Simulation summary

Formula; System; Theory; Remark; Mean electron affinity χ of the two faces, referenced to the bulk conduction band minimum [eV]
unsupported 6-cation-layer ZrO₂ (010) slab cleaved from the monoclinic P21/c phase; uncapped, lattice free to relax in plane, pre-relaxation areas; r2SCAN+rVV10; "not checked against measurements; the k-mesh can miss a band edge"; 3.92
substrate-free HfO₂ film 6 cation layers thick, cut parallel to the (110) plane of the tetragonal P42/nmc crystal; atomic oxygen chemisorbed as peroxide, 2 per side in each 26 Å² surface cell, axes of the 3.6 × 3.6 × 5.2 Å cell; HSE06 on r2SCAN+rVV10 geometries; "not checked against measurements; the k-mesh can miss a band edge"; 2.99
a free-standing (111) film of 5 cation layers cut from monoclinic (P21/c) Hf0.5Zr0.5O2; Hf and Zr in alternate planes, 2×1 cell, bare; r2SCAN+rVV10; "not checked against measurements; the k-mesh can miss a band edge"; 3.00